| Compound | Space group | Theory | Result |
|---|---|---|---|
| A15 Cr₃Ir | - | DFT-PBE | bulk elastic modulus 218 GPa |
| K2 O3 Po1 | P31m | DFT-HSE06 | theoretical direct gap Eg^dir 5.37 eV; density 4.67 g/cm^3; energy above the lowest-energy combination of other phases 77 meV atom⁻¹ |
| P2 Rh2 Y1 | I4/mmm | DFT-r2SCAN | formation energy -1.19 eV per atom |
| F1 O1 V1 | Pca2₁ | DFT-r2SCAN | net spin moment 0.67 Bohr magnetons per atom |
| RbBeAs | C2/m | PBEsol, harmonic | lowest Γ-point optical phonon frequency (PBEsol, negative if imaginary) 46 1/cm; highest Γ-point phonon frequency without LO-TO splitting (PBEsol) 640 1/cm; PBEsol frequency of the softest cell-doubling mode (negative values denote imaginary modes) 22 1/cm; GGA-PBEsol frequency of the leading phonon instability (negative, 0 if absent) 0 1/cm; PBEsol highest phonon frequency ω_max 660 1/cm; PBEsol mean phonon frequency ⟨ω⟩ 219 1/cm |
| Co3 I14 Li6 | P1̄ | r2SCAN+rVV10 | density 4.92 g/cm^3; atomization energy per atom 2.72 eV per atom |
| Ba2 Fe1 O6 Tc1 | P6₃mc | DFT-r2SCAN | density 6.39 g/cm^3; energy above the lowest-energy combination of other phases 21 meV atom⁻¹; atomization energy per atom 5.55 eV per atom; N(EF) 0.34 per eV per atom |
| CaYAlO4 | C2/m | DFT-r2SCAN | theoretical direct gap Eg^dir 4.80 eV |
| As1 Mn1 Pd1 | P6̄2m | r2SCAN+rVV10 | net spin moment 1.35 Bohr magnetons per atom |
| Au2 C4 Cs2 N4 Pd1 | P1̄ | r2SCANh | theoretical energy band gap 2.92 eV |
| B2 Ti2 Zn1 | P4/mbm | DFT-r2SCAN | bulk elastic modulus 191 GPa |
| Cu1 N2 P1 | P4₂/mmc | DFT-PBE | formation energy 0.00 eV per atom |
| I6 Li1 Mn1 Ti1 | P312 | PBEsol+DMFT at 600 K, paramagnetic | largest long-lived local moment along one axis in paramagnetic DMFT 4.8 μB |
| CdMoBr6 | P312 | r2SCAN+rVV10 | formation energy -0.78 eV per atom |
| Sc7U2S10 | Pm | r2SCAN+rVV10 | maximum atomic magnetic moment μ_max 2.28 μB; magnetic polarization J 0.00 T; absolute value of the spin polarization at EF 0.0 %; energy of the lowest non-ferromagnetic order relative to the ferromagnetic state -14 meV per magnetic atom |
| Ca4Mn3SnO12 | P21/c | r2SCAN+U | density 4.84 g/cm^3 |